DFT-PBEsol gives As2Hg in No. 33 a lowest optical phonon at the zone centre (negative if imaginary) of 28.46 cm⁻¹.

PET-OMAD-S (machine-learned potential) gives Hf3Pt4 in No. 139 a lowest optical phonon at the zone centre (negative if imaginary) of 56.06 cm⁻¹.

PET-MAD-S 1.6 (machine-learned potential) gives Ba2HfLi2S5 in No. 12 a lowest optical phonon at the zone centre (negative if imaginary) of 46.83 cm⁻¹.

MACE-MPA-0 (machine-learned potential) gives LaAuPb in P63mc (+1.5% shear strain between [1-100] and [0001]) a lowest optical phonon at the zone centre (negative if imaginary) of 47.85 cm⁻¹.

PET-OMat-S (machine-learned potential) gives AgF4Pd in No. 12 a lowest optical phonon at the zone centre (negative if imaginary) of 70.11 cm⁻¹.

HSE06+D3(BJ) predicts that C7H10NO5P in No. 2 (pressurized to 2 GPa) has a lowest optical phonon at the zone centre (negative if imaginary) of 62.48 cm⁻¹.

DFT-HSE06 gives CrOs3 in Pmmn a lowest optical phonon at the zone centre (negative if imaginary) of 122.6 cm⁻¹.

DFT-PBEsol gives ZrAgAl in P-62m a lowest optical phonon at the zone centre (negative if imaginary) of 91.96 cm⁻¹.

PET-MAD-S 1.6 (machine-learned potential) predicts that CHf2Mg2 in No. 166 has a lowest optical phonon at the zone centre (negative if imaginary) of -43.01 cm⁻¹.

DFT-HSE06 predicts that LaCuGe in P-6m2 (+0.75% biaxial strain in the (0001) plane) has a lowest optical phonon at the zone centre (negative if imaginary) of 95.46 cm⁻¹.

PET-MAD-S 1.6 (machine-learned potential) predicts that Bi5PSc6 in No. 12 has a lowest optical phonon at the zone centre (negative if imaginary) of 52.52 cm⁻¹.

DFT-r2SCAN gives Cd2Pd3Sc in No. 123 a lowest optical phonon at the zone centre (negative if imaginary) of 82.88 cm⁻¹.

rVV10 predicts that C15H7Cl2N4O2 in No. 14 (pressurized to 1 GPa) has a lowest optical phonon at the zone centre (negative if imaginary) of 27.63 cm⁻¹.

DFT-r2SCAN predicts that NiPd2Co in I4/mmm (remark: doubtful: it relaxed to a cell whose proportions differ from the given one's by over 8%) has a lowest optical phonon at the zone centre (negative if imaginary) of 135.8 cm⁻¹.

rVV10 predicts that SbScSe3 in No. 11 has a lowest optical phonon at the zone centre (negative if imaginary) of 48.65 cm⁻¹.

MACE-MPA-0 (machine-learned potential) gives Ag3AuHg2O8 in P-1 a lowest optical phonon at the zone centre (negative if imaginary) of 41.09 cm⁻¹.

MACE-MPA-0 (machine-learned potential) gives AsBa2Cs2P in No. 99 a lowest optical phonon at the zone centre (negative if imaginary) of 35.28 cm⁻¹.

BEEF-vdW gives MgPbSnTe3 in No. 156 a lowest optical phonon at the zone centre (negative if imaginary) of 35.69 cm⁻¹.

DFT-PBEsol predicts that CaAl2S4 in I422 (-1.6% uniaxial strain along [100]) has a lowest optical phonon at the zone centre (negative if imaginary) of 76.08 cm⁻¹, a mean electronic relative permittivity of 5.311 and a long-wavelength refractive index (mean over directions) of 2.305.

GFN1-xTB (tight binding) gives Be4CdSe5 in P3m1 a lowest optical phonon at the zone centre (negative if imaginary) of 23.97 cm⁻¹.

PET-MAD-S 1.6 (machine-learned potential) gives Mg2RhAl3 in R-3m a lowest optical phonon at the zone centre (negative if imaginary) of 114.6 cm⁻¹.

PET-MAD-S 1.6 (machine-learned potential) gives As3HfLaZn in No. 11 a lowest optical phonon at the zone centre (negative if imaginary) of 45.54 cm⁻¹.

PET-MAD-S 1.6 (machine-learned potential) gives V5W2 in R-3m a lowest optical phonon at the zone centre (negative if imaginary) of 127.1 cm⁻¹.

DFT-PBEsol gives Al4BGaP6 in No. 156 a lowest optical phonon at the zone centre (negative if imaginary) of 57.99 cm⁻¹.